Simulation summary

When RbLiCeO3 (space group Cmcm) is calculated with HSE06, with a core hole, the spread of O 1s binding energies across sites (HSE06) is 0.18 eV.
We ran HSE06, with a core hole on hexagonal La2O3 (space group P-3m1) (element: O) and found that its spread of O 1s binding energies across sites (HSE06) is 0.41 eV.
When ThTiO4 (space group I41/a) (element: O) is calculated with HSE06, with a core hole, the spread of O 1s binding energies across sites (HSE06) is 0.00 eV.
We ran HSE06, with a core hole on Ti3Sn7O20 (space group Cmmm) and found that its spread of O 1s binding energies across sites (HSE06) is 0.44 eV.